Calculated properties

- CsSc₄FeOsTe₂ in Pmm2, No. 25: DFT-r2SCAN largest atom-resolved magnetic moment 1.62 Bohr magnetons, spontaneous magnetization 0.00 T, Fermi-level spin polarization magnitude 0.00 %, energy change from FM to the most stable non-FM ordering -17 meV per magnetic atom
- Nb₅Ge₃C(0001) surface in P6₃/mcm, No. 193: r2SCAN+rVV10 surface formation energy 2.45 J/m²